Task: estimate the WC result for Al₂Tl₄MgCa₂ (C2/m, no. 12) (remark: doubtful: the cell and its end members may not have kept one structure).
Answer: energy of mixing from Ca3Tl4Al2 and Mg3Tl4Al2 in the C2/m structure -11.45 meV/atom